clean Ru(0001) surface, band of the skeletal bend at CH bonded to two C and N (mixed with the rock of CH3 bonded to C; Ru-N stretch of N bonded to two C and Ru; the highest in wavenumber of 3 such; one mode per cell) at the reacting site after the step SiH3(NiPr2) → SiH3* + NiPr2*, 1.0 nm² surface cell; GGA-PBEsol (remark: not checked against measurements; the product may have lower forms); infrared intensity (per cell, field normal to the surface) 0.8 km/mol
β-Si3N4(0001) with 6.0 NH2 and 6.0 NH per nm², band of the wag of H bonded to two B (mixed with the twist of BH2 bonded to B and N; wag of BH2 bonded to B and N; one mode per cell) at the reacting site after the step N-H* + B2H6 → N-B2H5* + H2, 1.5 nm² cell; GGA-PBEsol (remark: not checked against measurements; the product may have lower forms; rough, from few k-points); infrared intensity (per cell, summed over both in-plane directions) 7.5 km/mol
hydroxylated (-111) face of monoclinic-phase HfO2 with singly coordinated OH at 2.3 nm⁻² and bridging OH at 2.3 nm⁻², band of the bend of OH bonded to two Hf (the 2nd highest in wavenumber of 5 such; one mode per cell) at the reacting site after the step O-H* + TiCl4 → O-TiCl3* + HCl, 1.3 nm² surface cell; GGA-PBEsol (remark: not checked against measurements; the product may have lower forms; rough, from few k-points); infrared intensity (per cell, summed over both in-plane directions) 110 km/mol
(2×1)-reconstructed Si(100) surface with each dimer atom capped by a single H, band of the C-C stretch of CH3 bonded to C (mixed with the rock of CH3 bonded to C; skeletal bend at C bonded to three C and N; the highest in wavenumber of 3 such; 4 modes per cell) at the reacting site after the step Si-H* + Mo(NtBu)2(NMe2)2 → Si-Mo(NtBu)2(NMe2)* + HNMe2, 1.2 nm² surface cell; rev-vdW-DF2 (remark: not checked against measurements; the product may have lower forms); infrared intensity (per cell, field normal to the surface) 8.6 km/mol
a-InGaZnO4 surface at a coverage of 6.9 OH/nm², band of the C-C stretch of CH3 bonded to C (mixed with the wag of SiH2 bonded to N and O; the lower in wavenumber of 2 such; 2 modes per cell) at the reacting site before the step O-H* + O-SiH2(NEt2)* → (O)2SiH2* + HNEt2 (earlier: SiH2(NEt2)2 binds at O-H and loses NEt2 as HNEt2), 1.2 nm² surface cell; rev-vdW-DF2 (remark: not checked against measurements; one small patch, and a learned potential made the glass); infrared intensity (per cell, field normal to the surface) 19 km/mol
α-cristobalite SiO2(101) surface with 4.9 single silanol groups per nm², band of the antisymmetric deformation of CH3 bonded to Si (6 modes per cell) at the reacting site before the step O-SiMe3* + HfCl4 → O-HfCl3* + SiMe3Cl (earlier: SiMe3(NMe2) binds at O-H and loses NMe2 as HNMe2), 1.6 nm² surface cell; r2SCAN+rVV10 (remark: not checked against measurements); infrared intensity (per cell, field normal to the surface) 9.4 km/mol
clean Ir(111) surface, band of the torsion of CH3 bonded to N (mixed with the skeletal bend at Ti bonded to three Ir and three N; 5 modes per cell) at the reacting site after the step Ti(NMe2)4 → Ti(NMe2)3* + NMe2*, 1.0 nm² surface cell; r2SCAN+rVV10 (remark: not checked against measurements; the product may have lower forms); infrared intensity (per cell, field normal to the surface) 7.8 km/mol
hydroxyl-covered (0001) face of alpha-Al2O3 with 15.3 bridged OH groups/nm², band of the C-C stretch of CH2 bonded to two C (mixed with the bend of CH bonded to two C and Ru; one mode per cell) at the reacting site after the step Ru(chd)(CO)3 → Ru(chd)(CO)2* + CO (chd = 1,3-cyclohexadiene), 1.4 nm² surface cell; GGA-PBEsol (remark: not checked against measurements; the product may have lower forms); infrared intensity (per cell, field normal to the surface) 0.2 km/mol
OH-terminated monoclinic ZrO2(-111) (4.5 bridging OH nm⁻²), band of the bend of OH bonded to Hf and Zr (mixed with the bend of OH bonded to Hf and two Zr; the highest in wavenumber of 3 such; one mode per cell) at the reacting site after the step O-HfCl3* + H2O → O-HfCl2(OH)* + HCl (earlier: HfCl4 binds at O-H and loses Cl as HCl), 1.3 nm² surface cell; GGA-PBEsol (remark: not checked against measurements; the product may have lower forms; rough, from few k-points); infrared intensity (per cell, summed over both in-plane directions) 60 km/mol
clean (001) facet of m-WO3, band of the Mo-Cl stretch of Cl bonded to Mo (mixed with the W-O stretch of O bonded to Mo and W; one mode per cell) at the reacting site after the step MoO2Cl2 → MoO2Cl* + Cl*, 1.1 nm² surface cell; r2SCAN+rVV10 (remark: not checked against measurements; the product may have lower forms); infrared intensity (per cell, field normal to the surface) 6.7 km/mol
clean W(110) surface, band of the bend of CH bonded to two C and two W (mixed with the bend of CH bonded to two C and W; the highest in wavenumber of 5 such; 2 modes per cell) at the reacting site after the step RuCp2 → Ru(C5H5)* + C5H5*, 1.1 nm² surface cell; r2SCAN+rVV10 (remark: not checked against measurements; the product may have lower forms); infrared intensity (per cell, field normal to the surface) 0.1 km/mol
GaAs(110), with one OH on each top Ga and one H on each top As, band of the antisymmetric Si-C stretch of CH3 bonded to Si (mixed with the rock of CH3 bonded to Si; 2 modes per cell) at the reacting site after the step O-H* + SiMe3(NMe2) → O-SiMe3* + HNMe2, 1.4 nm² cell; rev-vdW-DF2 (remark: not checked against measurements; the product may have lower forms); infrared intensity (per cell, field normal to the surface) 0.0 km/mol